{"compound": "pyrite-type SiN2", "system": "+1.2% isotropic strain within the (001) plane", "method": "DFT (r2SCAN)", "remark": "doubtful", "hole effective mass (harmonic mean over directions) [m₀]": 0.722}